DFT results

1. monoclinic LiO6PbTi2 [C2/c]: WC average DOS within approximately ±0.4 eV of the Fermi level 0.189 states/eV per atom
2. MnFe8Pt3Pd4 [P4mm], on the lattice of MnFe8Co3Pd4: r2SCAN average DOS within approximately ±0.4 eV of the Fermi level 0.676 states/eV per atom, DOS spin polarization near EF -60.92 %, highest spin moment of any atom 3.253 μ_B
3. Mn2Pd4SiGe [Amm2], spins alternating (100) planes: MS-B86bl average DOS within approximately ±0.4 eV of the Fermi level 0.342 states/eV per atom, highest spin moment of any atom 4.030 μ_B
4. tetragonal AlIrO4 [P-42_1m]: r2SCAN average DOS within approximately ±0.4 eV of the Fermi level 0.342 states/eV per atom, energy relative to the I41md ordering 10.51 meV per atom
5. WCu12 [Im-3]: optB88-vdW average DOS within approximately ±0.4 eV of the Fermi level 0.516 states/eV per atom
6. tetragonal AlCa2GaN2 [P4mm]: HSE06 (remark: doubtful) average DOS within approximately ±0.4 eV of the Fermi level 0.096 states/eV per atom
7. rhombohedral Ag5Al9Pd [R3]: LDA average DOS within approximately ±0.4 eV of the Fermi level 0.291 states/eV per atom
8. monoclinic Se5Sn6 [C2/m]: HSE06 average DOS within approximately ±0.4 eV of the Fermi level 0.271 states/eV per atom
9. rhombohedral Co4NbTi [R3m]: r2SCAN (remark: doubtful) average DOS within approximately ±0.4 eV of the Fermi level 1.125 states/eV per atom, DOS spin polarization near EF -6.78 %, highest spin moment of any atom 1.527 μ_B, energy relative to the F-43m ordering -13.33 meV per atom
10. monoclinic Au3In4Mg2Sr2Zn [Cm]: LDA average DOS within approximately ±0.4 eV of the Fermi level 0.387 states/eV per atom
11. trigonal Al3CN5Ti3 [P3m1]: PBEsol average DOS within approximately ±0.4 eV of the Fermi level 0.190 states/eV per atom
12. Au2Cu2SnBi [Cmcm]: r2SCAN average DOS within approximately ±0.4 eV of the Fermi level 0.336 states/eV per atom
13. hexagonal Al3GeMnSiY3 [P-6], AFM stacking of FM (0001) layers: HISS average DOS within approximately ±0.4 eV of the Fermi level 0.236 states/eV per atom, highest spin moment of any atom 3.901 μ_B
14. tetragonal Cu4MgMnZn2 [P4/mmm]: vdW-DF2 average DOS within approximately ±0.4 eV of the Fermi level 0.406 states/eV per atom, highest spin moment of any atom 3.540 μ_B
15. tetragonal RuSn2 [I4/mcm]: LDA average DOS within approximately ±0.4 eV of the Fermi level 0.692 states/eV per atom
16. orthorhombic Au5Mn2Si [Pbam]: HSE06 average DOS within approximately ±0.4 eV of the Fermi level 0.277 states/eV per atom, DOS spin polarization near EF -19.99 %, highest spin moment of any atom 4.554 μ_B
17. monoclinic CoGe2Ni7Si2 [Pm], P = 15 GPa: WC average DOS within approximately ±0.4 eV of the Fermi level 0.437 states/eV per atom
18. tetragonal As4La2MnPt3 [P-4m2], AFM stacking of FM (100) layers: PBEsol average DOS within approximately ±0.4 eV of the Fermi level 0.466 states/eV per atom, highest spin moment of any atom 3.313 μ_B, energy relative to the FM-initialized state -23.47 meV per Mn atom
19. hexagonal Fe6Ge4Si2Ti [P6/mmm], ε_[1-100] = -1.5%, uniaxial: PBEsol (remark: doubtful) average DOS within approximately ±0.4 eV of the Fermi level 0.915 states/eV per atom, highest spin moment of any atom 1.451 μ_B, strain energy 2.397 meV per atom, axial stress under uniaxial loading (tensile positive) -4.256 GPa
20. monoclinic Pb3Si5Y4 [C2]: PBEsol average DOS within approximately ±0.4 eV of the Fermi level 0.441 states/eV per atom
21. Ba2FeCu3Ga10 [Cm], at 7.5 GPa: GAM average DOS within approximately ±0.4 eV of the Fermi level 0.385 states/eV per atom
22. trigonal C3Ge3PbSi5 [P3m1]: LDA average DOS within approximately ±0.4 eV of the Fermi level 0.216 states/eV per atom
23. In5Te6 [C2/m], -4.5% biaxial strain in the (010) plane, other dimensions held: HSE06 average DOS within approximately ±0.4 eV of the Fermi level 0.238 states/eV per atom, strain energy 37.80 meV per atom, average in-plane stress (tensile positive) -5.026 GPa
24. cubic FeGaMnW [F-43m]: r2SCAN average DOS within approximately ±0.4 eV of the Fermi level 0.207 states/eV per atom